formula  system  method  remark  defect segregation energy with respect to bulk CuAl$_2$ (negative = bound) [eV]
diffusion of the Al vacancy along the metastable form of the coincidence interface of Al-terminated θ-CuAl2(001) with Ta-terminated WC-type TaN(0001)  matched at 3:15 surface cells, rotated by 15°, TaN strained by 0.1% and -3.7%  PBEsol  the same calculation in r2SCAN missed its lab check; an idealized interface; may depend on the cell's width; the clean interface may be only metastable  -1.18
diffusion of the Al self-interstitial along the (211) twin boundary in θ-CuAl2  -  PBEsol  not checked against measurements; the defect's lowest form includes an antisite, and might come apart  -0.70
diffusion of the Cu vacancy along the coincidence interface of Al-terminated θ-CuAl2(001) with O-terminated α-quartz SiO2(0001)  matched at 3:5 surface cells, rotated by 15°, SiO2 strained by 3.5% and -0.4%  r²SCAN  this method missed its lab check; an idealized interface  -0.99
diffusion of the Cu self-interstitial along the coincidence interface of Al-terminated θ-CuAl2(001) with TiN(001)  matched at 1:4 surface cells, rotated by 0°, TiN strained by 0.3% and 0.3%  r²SCAN  this method missed its lab check; an idealized interface  -1.54